Computed values

[PBEsol] AgAuGeMgS4 (space group I-4): hole mass (harmonic mean over directions) = 0.426 m_e, highest zone-centre vibration of the computed cell = 361.0 cm⁻¹
[SCAN+rVV10] half-Heusler GeIrTa: hole mass (harmonic mean over directions) = 0.594 m_e